Simulation summary

Hf2TiC2 in C2/m was studied in r²SCAN, where its B0 equals 187 GPa.